DFT results

cubic Cu3Sn (Pm-3m) | PBEsol+SOC | N(E) within ~0.2 eV of EF 0.278 states/eV per atom | ⟨vF⟩ 10.80 10⁵ m/s
monoclinic AuGaSSe (Cm), +0.5% biaxial strain in the (001) plane | PBE+D4 (remark: doubtful) | N(E) within ~0.2 eV of EF 0.137 states/eV per atom